Computed values

crystal; symmetry; case; method; result; experiment
PbSn (100); Pmma; 11.9-Å-thick slab; WC; density of electronic states g(E) within roughly 0.2 eV on either side of the Fermi level 0.407 states/eV per atom; -
monoclinic HfO2 (010); -; 5.2-Å-thick slab; PBE; conduction band minimum below the vacuum level 1.99 eV; HfO2 (phase not stated): electron affinity 2.5 eV
Zn2SSe; R3m; -; CHGNet 0.3.0 (machine-learned potential); average volume per atom 21.8 Å³/atom; -
LiP5 (100); Pna21; 10.5-Å-thick slab; PBEsol; conduction band minimum below the vacuum level 3.88 eV; -
ZrSiC2; P3m1; neutral C vacancy (next to 4 Zr), 32-atom cell, from the pure elements; r2SCAN; defect formation enthalpy ΔHf 1.81 eV; -
rock-salt CsCl (001); -; 10.4-Å-thick slab; PBEsol; ionization potential (IP) 5.83 eV; CsCl (Pm-3m): ionisation energy 7.71 eV (photoelectric threshold)
PtPd3Ni2Si3 (010); Amm2; 21.1-Å-thick slab; PET-OMat-S (machine-learned potential); surface energy per unit area 1.75 J m⁻²; -
NaCaLaI6; P312; (11-20) surface, 7.9 Å film; PBE; calculated energy gap 2.48 eV; -
Cd2Zn2S3Se; P3m1; neutral vacant sulfur site (next to 4 Cd), supercell of 32 atoms; PBEsol; "calculated maximum gap around the Fermi energy 1.173 eV; calculated electronic gap between occupied and empty levels 1.173 eV"; -
wurtzite AlAs; -; -; HSE06; calculated minimum direct band gap 2.546 eV; AlAs (zincblende, F-43m): smallest direct gap 3.14 eV (300 K, transmission)
VO2; -; (100) film, about 11 Å thick; LDA; density of electronic states g(E) within roughly 0.2 eV on either side of the Fermi level 0.648 states/eV per atom; -
InB2Sb3 (100); Imm2; 7.9-Å-thick slab; PBE; surface energy per unit area 0.49 J m⁻²; -